{"formula": "ordered Hf0.5Zr0.5TiAs", "sg": "Cmmm, #65", "xc": "r²SCAN", "volume [Å3/atom]": 17.5}
{"formula": "PbGa2", "sg": "I4/mmm, #139", "xc": "r2SCAN+SOC", "remark": "doubtful: it relaxed to a cell whose proportions differ from the given one's by over 8%", "volume [Å3/atom]": 22.8}
{"formula": "Nb2CoCu", "sg": "I4/mmm, #139", "case": "+3% uniaxial deformation along [110]", "xc": "MACE-MPA-0 (machine-learned potential)", "volume [Å3/atom]": 14.8}
{"formula": "HfZr2Ni4Ge4", "sg": "Immm", "xc": "HSE06", "volume [Å3/atom]": 14.8}